{"formula": "Sn₂GeSiO₈", "sg": "Cmm2", "xc": "SCAN", "orientationally averaged effective hole mass (harmonic average) [m0]": 1.557}